First-principles data

α-cristobalite SiO₂ (101) with silanol number αOH = 4.9 nm⁻² (single silanols), Cl atom (in CHCl3MoO2; bonded to Mo; Cl-Mo 2.29 Å; one of 2 alike) of the adsorbed product of the step O-MoCl4* + HCOOH → O-MoCl3(O2CH)* + HCl (earlier: MoCl5 binds at O-H and loses Cl as HCl), coverage 0.61 × 10¹⁴ cm⁻² / HSE06 ΔSCF on r²SCAN+rVV10 geometries (remark: its lab check passed, but had no case like this; the product may have lower forms) / Cl 2p3/2 BE (vs. E_vac of the adsorbate-free surface, one-point calibration to experiment) 204.90 eV
the aqueous cleavage of the Si-O bond of Si(OSiH3)2(CH3)-OSiH3 (a cluster model of a low-k organosilicate) by HF with H3O⁺, 3 further explicit waters, etchant at 1 mol/L, its parts already together, direct path with no adduct / LC-ωPBE-D3(BJ)/SMD//B3LYP-D4 (remark: this method missed its lab check) / Gibbs energy change ΔG for forming the prereaction complex from the separated reactants at 25 °C 31.3 kJ mol⁻¹ / free energy of activation for Si–F bond formation with Si–O bond cleavage and 3 hydrogen transfers at 25 °C, measured from the isolated reactants 87.0 kJ mol⁻¹ / free energy of the product complex with respect to the isolated reactants at 25 °C 26.8 kJ mol⁻¹
amorphous indium gallium zinc oxide with an atomic ratio of In:Ga:Zn = 4:1:1, Ga atom (bonded to 4 O; 3.78 Å from the defect) at interstitial H (charge -1; as H on metal; nearest metals Zn at 1.7 Å, Ga at 1.7 Å, Zn at 2.3 Å, Zn at 2.7 Å and Ga at 3.1 Å) / LAK on r²SCAN geometries (remark: such values missed their lab check; a learned potential made the glass; usually not the lowest form at this charge) / ⁷¹Ga quadrupole coupling constant (C_Q) 18.9 MHz
electron-impact fragmentation of InH(OH₂) gas into the cation In(OH₂)⁺ and the atomic anion H⁻ / B2GP-PLYP-D3(BJ)//ωB97X-D3(BJ) (remark: not checked against measurements) / reaction threshold energy from thermochemistry at 0 K 6.97 eV
H interstitial near the amorphous Al₂O₃/amorphous SiO₂ interface, depth of 4.9 Å in amorphous Al₂O₃ from interface 2, 1 O neighbor(s) in charge state +1, 2 Al neighbor(s) in charge state -1 / DFT-HSE06 (remark: one site in one model; the H stays a proton, with its electrons on the stack's own atoms) / spin-only total magnetic moment of the supercell, charge state 0 1 μ_B / d(H–O), shortest bond of the H atom, q = 0 0.999 Å / IAO charge on the hydrogen atom (q = 0) 0.41 e / maximum Hirshfeld spin moment on a single atom (Al), charge state 0 0.26 μ_B
bare Rh(111), Hf atom (bonded to 4 N, and to 3 Rh of the surface) of intact adsorbed Hf(NMe2)4, coverage 1.01 per nm² / PBEsol ΔSCF on r²SCAN+rVV10 geometries (remark: its lab check passed, but had no case like this; its calibration, in a metal, may not carry over; less sure for a transition metal in a compound) / binding energy of the Hf 4f7/2 photoemission line (zero at the Fermi level, calibrated using one measured line) 14.88 eV
elementary step SiH₄* + Br* → SiH₃* + HBr* on C49-phase TiSi₂(021) with Si termination (axis order a < c < b) / RPBE//rev-vdW-DF2 (remark: DFT didn't follow the whole path) / E_act vs. separately adsorbed reactants 0.81 eV
Zr₂Al₂O₇ (amorphous), reaction Al-O + H2O → Al-OH + H-O of one molecule with one Al-O bond, one scissile bond (1.75 Å, chosen for a low TS), attacked Al center bound to 4 O, leaving-group O to 2 Al and 1 Zr at 108° and 112° to the scissile bond / PBE0-D3(BJ) on r²SCAN+rVV10 geometries (remark: a learned potential made the glass) / theoretical zone-centre energy gap of the cell prior to the molecule's arrival 6.10 eV
4H-silicon carbide, Hᵢ, 4H polytype, charge 0, spin 1/2, about C3v symmetry, nucleus: Si with 4 C at 1.89 to 1.91 Å and 1 H at 1.94 Å, 1.94 Å from the atom with the most spin, mean of 3 alike / DFT-HSE06 (remark: this charge is never the stable one; the isotropic part lacks core polarization) / weakest principal silicon-29 hyperfine coupling -30.3 MHz / ²⁹Si A-tensor principal component of second-largest magnitude -32.2 MHz / ²⁹Si HF tensor principal value Aii (largest in magnitude) -32.4 MHz
gaseous BrNO⁻, doublet, in loosely held pieces, anion of: nitrosyl bromide / ωB97X-D3(BJ) / interatomic distance d(N-O) 1.149 Å / interatomic distance d(N-Br) 3.071 Å / Br–N–O valence angle 106 deg
IrAl [Pm-3m], slip by [001] on (110), under 3% compressive strain along the plane's normal, counting the work against that constant stress / LDA on r²SCAN geometries (remark: not checked against measurements; the true top may lie between two points) / unstable SFE with both in-plane and out-of-plane relaxation 1116 mJ/m²
gaseous AsCl2(NCO) / PBE0-D3(BJ) / dipole moment μ 1.93 D / energy of the highest occupied molecular orbital -8.87 eV / theoretical HOMO-LUMO separation 6.99 eV / zero-point correction 42.3 kJ mol⁻¹ / molar entropy under standard conditions of pressure, 298 K 372 J/(mol K) / harmonic vibrational frequency of the most intense IR band 2335 cm-1
SiCl2 adsorbed on Si-terminated ZrSi2(021) (axes c < a < b) / rev-vdW-DF2 (remark: this method missed its lab check on binding energies) / Gibbs adsorption energy within the harmonic approximation at 200 °C and 10 Pa -1.02 eV / Gibbs adsorption energy within the harmonic approximation at 300 °C and 10 Pa -0.77 eV / Gibbs adsorption energy within the harmonic approximation at 400 °C and 10 Pa -0.51 eV
BN (boron nitride) [F4̄3m, No. 216], CTB on (111), rotational twin, εzz = +3% (z normal to the twin plane), with the work term at that fixed stress included, one twin every 34 Å / HSE06 on r²SCAN geometries (remark: not checked against measurements; a shift away from the gap comes only from the repetition) / theoretical band gap reduction -0.051 eV / ΔE_VBM (E_VBM minus that of the perfect crystal) 0.013 eV / ΔEc relative to the perfect crystal (positive = higher in energy) 0.065 eV
MgCu₄In [F4̄3m, No. 216], DFT-r2SCAN optimised crystal structure / PBEsol + Boltzmann transport with a constant relaxation time (remark: the same calculation in r2SCAN missed its lab check on Hall coefficients for a constant mean free path; the mean Hall coefficient's sign depends on the scattering that is assumed) / ordinary Hall effect (OHE) coefficient at 295 K (weak field, negative for electrons) -0.436 ×10⁻¹⁰ m³/C
amorphous gallium zinc oxide with an atomic Ga:Zn ratio of 2:1, O atom (bonded to 3 Ga at 1.84 to 1.88 Å), undefected host, quenched structure no. 2 / HSE06 on r²SCAN geometries (remark: such values missed their lab check; a learned potential made the glass) / ¹⁷O quadrupole coupling constant (C_Q) 5.93 MHz
amorphous In-Ga-Zn oxide (In:Ga:Zn = 2:1:2), In atom (neighbours O at 2.06, 2.06, 2.20, 2.23 and 2.28 Å; nearest metal Zn at 2.98 Å; 7.25 Å from the defect) at an O vacancy holding one H (charge 0; as H on metal; the missing O was bonded to 2 In and 2 Zn; nearest metals Zn at 1.9 Å, In at 2.1 Å, In at 2.3 Å, Zn at 2.4 Å and Ga at 2.7 Å) / HSE06 on r²SCAN geometries (remark: not checked against measurements; a learned potential made the glass; it may ionize in a larger cell; this method's Ga and In couplings were 30 to 70% too small in two measured radicals; the isotropic part lacks core polarization; this form is never the stable one in HSE06) / A_iso(¹¹⁵In) 77.7 MHz / ¹¹⁵In A-tensor principal value (smallest by absolute value) 75.8 MHz / principal hyperfine parameter Aii of ¹¹⁵In (second largest in magnitude) 76.0 MHz / strongest principal hyperfine coupling to the indium-115 nucleus 81.2 MHz
an isolated pair of neutral Ag and Pb atoms, lowest electronic state found, relative to the separate atoms / scalar-relativistic PBE0 (remark: not checked against measurements; lacks spin-orbit coupling, which matters here) / E_int at R = 1.2 Å 139.9 eV / E_int at R = 1.3 Å 90.79 eV / E_int at R = 1.4 Å 58.60 eV / E_int at R = 1.5 Å 37.72 eV / E_int at R = 1.6 Å 24.14 eV / E_int at R = 1.8 Å 9.198 eV
GeSi₃ [P4̄m2, No. 115], K(Si), chemically ordered alloy, 2g lattice site, coordination shell of 2 Si and 2 Ge with mean radius 2.38 Å / DFT-r2SCAN (remark: may be far off, from a poor partition) / net atomic charge of K from Bader analysis, defect charge state +1 0.73 e / net atomic charge of K from Bader analysis, defect charge state 0 0.72 e
inward hydrogen diffusion at MoSi₂(112) (tetragonal phase, Si-terminated), 1.2 H/nm², most stable site at depth ≤ 2.15 Å → most stable site at 2.15–4.3 Å depth / RPBE on rescaled rev-vdW-DF2 geometries (remark: not checked against measurements) / overall classical barrier height (ZPE excluded) 0.29 eV
diamond cubic Si [Fd-3m], Bi on Si's site next to C on Si's site, charge -1 / DFT-r2SCAN (remark: such values missed their lab check; one k-point can split like atoms by about 0.3 eV; the frozen core may make Si's shifts 10 to 20% too large) / initial-state Si 2p BE shift vs. pristine bulk (one atom, 4.4 Å from defect center) -0.39 eV / Si 2p binding-energy shift from the defect-free crystal in the initial-state approximation (average of 2 atoms 4.5 Å from the defect center) -0.41 eV / Si 2p binding-energy shift from the defect-free crystal in the initial-state approximation (average of 3 atoms 5.2 Å from the defect center) -0.29 eV
amorphous indium gallium zinc oxide with an atomic ratio of In:Ga:Zn = 1:1:2, O atom (neighbours Zn at 1.88 Å (which has 4 O), Zn at 1.90 Å (4 O), In at 2.13 Å (5 O); 3.12 Å from the defect) at an O vacancy holding one H (charge -1; as H on metal; the missing O was bonded to 1 In, 1 Ga and 2 Zn; nearest metals Zn at 2.1 Å, In at 2.3 Å, Zn at 2.3 Å, Ga at 2.5 Å and Ga at 3.4 Å) / HSE06 ΔSCF on r²SCAN geometries (remark: not checked against measurements; a learned potential made the glass; metals trap two of the electrons, and in HSE06 such forms are almost never as stable as charge +1; includes a lasting rearrangement of the glass; without the cell's charged background, about 0.2 eV higher per unit of positive charge) / O 1s chemical shift in binding energy, referenced to the average of all O sites in the defect-free film -0.95 eV
Co (cobalt) [P6₃/mmc, No. 194], (0001) cleavage through a layer of substitutional Se on Co sites, 4.78 Se atoms/nm² (1 per 4 primitive surface cells), charge-neutral supercell, cleaved between atomic layers 1.98 Å apart / DFT-PBEsol (remark: this method missed its lab check) / change in relaxed work of separation per Se atom (bulk-to-surface segregation energy, negative if embrittling) -1.95 eV / relative change in relaxed work of separation with respect to the pure crystal -29.5 %
clean Si0.5Ge0.5(001)-2×1, band of the bend of SiH bonded to two Cl and Si (the lower in wavenumber of 2 such; one mode per cell) at the reacting site after the step SiH2Cl2(g) → SiHCl2* + H* (at the two atoms of one dimer (bare Si and bare Si)), 2.5 nm² supercell / r²SCAN+rVV10 (remark: the product may have lower forms) / wave number (harmonic) 743 cm-1 / ω_harm (D in place of H) 579 cm-1